rocksalt PbSe in Fm-3m, indium-on-lead substitution by HSE06 hybrid DFT (remark: this method missed its lab check) → highest stable charge state 1 e, lowest stable charge state -1 e
ordered GeSe0.25S0.75 in P-1, tantalum-on-germanium substitution, ordered compound, not a random alloy, Wyckoff site 2i, 3 × S at d_avg = 2.44 Å by DD-RSH-CAM (remark: a charge may not be stable) → highest stable charge state 3 e, lowest stable charge state -2 e
ordered Mg0.75Cd0.25Te in P-43m, cobalt-on-cadmium substitution, ordered phase of the alloy by HSE06 hybrid DFT (remark: this method missed its lab check) → highest stable charge state 0.00 e, lowest stable charge state -1 e
ordered Ga0.5Al0.5Sb in P-4m2, copper-on-aluminum substitution, ordered phase of the alloy by HSE06 hybrid DFT (remark: this method missed its lab check) → highest stable charge state 0.00 e, lowest stable charge state -2 e